Simulation summary

Calculations on the reaction Te-O + NH3 → Te-NH2 + H-O of one molecule with one Te-O bond in non-crystalline TeO<sub>2</sub> (at one 1.84 Å bond picked for a low transition state, with the attacked Te bonded to 4 O, and the leaving O to 1 Te, at the transition state) with r²SCAN+rVV10 (remark: a learned potential made the glass; the attacked bond doesn't fully break) yield a Bader charge of the attacked Te of 2.28 e, a Bader charge of the leaving O of -1.18 e, a Bader charge of the molecule's N of -1.34 e and a Bader charge of the transferred H of 0.55 e.
With ωB97M-V/C-PCM//B3LYP-D4 with no outer waters, we obtain for the aqueous equilibrium [TaO(OH)4(H2O)]⁻ + C2H6O2 ⇌ [Ta(C2H4O2)(OH)4]⁻ + 2 H2O (ligand, in any protonation state: ethylene glycol) (remark: not checked against measurements, and ωB97M-V/SMD's mean absolute error on binding constants is 9.3 log units) a log10 of the equilibrium constant at 25 °C of 6.4.